DFT results

crystal, space group, functional, "electrons per atom (filled shells, Sb 5p)", "electrons per atom (filled shells, Cl 3p)", "band centre from the valence band top (filled shells, Cl 3p) [eV]"
MnCs4SbCl12, "P4/mmm, #123", r²SCAN+U+rVV10, 2.2, 5.5, -2.79